According to r2SCAN+rVV10, the orthorhombic Tm2Hg (012) surface (No. 62) has a work function of 3.56 eV.